crystal & symmetry & case & functional & remark & direction-averaged hole mass m$_h$ (harmonic mean) [m_e] \\
\hline
CaBiBS4 & C2/m & sheet, 2 layers & HISS+SOC & doubtful & 0.560 \\